DFT results

| crystal | symmetry | functional | bulk modulus [GPa] |
|---|---|---|---|
| Al3PAsSb | Imm2 | DFT (PBE) | 64 |